Calculated properties

the (100) WTaAs3 surface (C2/m) (5.5 Å thick) was studied in PBEsol, where its γ_surf equals 0.8 J/m2.

Within PBEsol, Zr2NbSi2 (P4/mbm) is found to have a volume of 17 Å³/atom.

the (110) VMnRuZn surface (F-43m) (6.2 Å thick) was studied in PBEsol (remark: doubtful), where its net magnetization equals 0.5 μB/atom.

Within GAM, a neutral C interstitial defect (C_i) in Au8In (C2/m) (calculated in a cell of 27 atoms) is found to have a density of states within about 0.4 eV of the Fermi energy of 0.280 states/eV per atom.

Within PBEsol, a neutral Sr vacancy in BaSrPt (P3m1) (27-atom cell, from the pure elements) is found to have a formation energy E_f of 2.6 eV.

A (110)-oriented surface of Nb2O3 (niobium sesquioxide) (C2/c) (8.8 Å thick) was studied in PBEsol, where its γ_surf equals 1.8 J/m2.

Bi substituting for Ta in Ta2SnO6 (C2/c) (1 in 8) was studied in HSE06, where its calculated maximum bandgap in the neighbourhood of the Fermi energy equals 1.333 eV and its calculated energy gap between occupied and unoccupied states equals 1.333 eV.

CrMnRuSb (F-43m) was studied in PBEsol (remark: doubtful), where its density of states within about 0.4 eV of the Fermi energy equals 0.526 states/eV per atom, its spin polarisation near the Fermi level equals 72.75 % and its largest local magnetic moment (spin contribution) equals 3.196 μ_B.